We ran r2SCAN meta-GGA on H at the Σ5 (210)[001] symmetric tilt grain boundary in fcc Rh (interstitial, 6.19 solute atoms per nm²) and found that its minimum H-Rh distance is 1.90 angstrom, its net atomic charge of the H solute from Bader analysis is -0.09 e and its change in grain boundary normal expansion with respect to the clean boundary is 0.08 angstrom.